{"compound": "NdRu3Si2", "space_group": "P6/mmm", "method": "GGA-PBEsol", "E_f [eV atom⁻¹]": -0.65}
{"compound": "Zn4GeSiO8", "space_group": "I-4", "method": "GGA-PBE", "volume [Å3/atom]": 12.2}
{"compound": "KCdSb", "space_group": "P4/nmm, no. 129", "system": "-1% biaxial strain in the (001) plane", "method": "r2SCAN meta-GGA", "remark": "doubtful: the k-mesh, or the interpolation on it, may be too coarse", "lowest zone-center optical phonon frequency (negative if imaginary) [cm-1]": -35.48}
{"compound": "Ru6CN2", "space_group": "P312", "method": "DFT-LDA", "volume [Å3/atom]": 11.0}
{"compound": "MoO₃", "system": "2D sheet, +2.25% biaxial strain in its plane", "method": "HSE06@PBE", "calculated energy band gap [eV]": 3.60}
{"compound": "ordered InSe₀.₅S₀.₅", "space_group": "Pmn2₁, no. 31", "system": "at 4 GPa", "method": "HSE06@PBE", "calculated direct band gap [eV]": 1.813}
{"compound": "tetragonal TlInTe2", "space_group": "I4/mcm", "system": "+3% shear strain between [100] and [001]", "method": "HSE06@PBE", "calculated direct band gap [eV]": 1.138}
{"compound": "CoFeC₄", "space_group": "R3̄m, no. 166", "method": "PET-OMat-S (machine-learned potential)", "elastic stiffness constant C11 [GPa]": -5392, "elastic stiffness constant C12 [GPa]": 6165, "elastic stiffness constant C13 [GPa]": 164.7, "elastic stiffness constant C33 [GPa]": 426.5, "elastic stiffness constant C44 [GPa]": -119.2}
{"compound": "Fe₄RhCo₃", "space_group": "P4/mmm, no. 123", "system": "at 9 GPa", "method": "MACE-MPA-0 (machine-learned potential)", "volume [Å3/atom]": 11.7}
{"compound": "PdFe", "space_group": "P-6m2", "method": "SCAN", "magnetization M [μ_B/atom]": 1.62, "measured": "PdFe (disordered fcc, Fm-3m): saturation moment per atom = 1.5 μB (298 K, atomically disordered)"}
{"compound": "InGaAl₂O₆", "space_group": "R3, no. 146", "method": "r2SCAN meta-GGA", "remark": "doubtful", "directionally averaged hole effective mass (harmonic mean) [m0]": 1.914}
{"compound": "NiSi₂", "space_group": "Fm3̄m, no. 225", "system": "+1.5% biaxial strain in the (001) plane", "method": "GFN1-xTB (tight binding)", "lowest zone-center optical phonon frequency (negative if imaginary) [cm-1]": 160.8}
{"compound": "Ag2CoSnO4", "space_group": "C2/m", "system": "spins ferromagnetic", "method": "GGA-PBE", "remark": "doubtful", "near-Fermi-level density of states (DOS, window half-width ≈ 0.4 eV) [states/eV per atom]": 0.251, "degree of spin polarisation around EF [%]": -72.24}
{"compound": "W₃Ag₂", "space_group": "Fmmm, no. 69", "system": "-1.2% biaxial strain in the (100) plane", "method": "EAM (force field)", "strain energy [meV per atom]": 4.191, "mean in-plane stress (negative in compression) [GPa]": -3.367}
{"compound": "Ca₃MgCrO₆", "space_group": "C2/c, no. 15", "method": "PBE+U", "volume [Å3/atom]": 12.0}
{"compound": "ordered MoS₀.₂₅Se₁.₇₅", "space_group": "P3m1, no. 156", "method": "PBE+D3(BJ)", "volumetric mass density [g cm⁻³]": 6.917, "nearest-neighbor distance averaged over all atoms [Å]": 2.506, "a-axis length [Å]": 3.259, "lattice parameter c [Å]": 25.28, "mean Mo-site bond distance (CN = 6) [Å]": 2.510}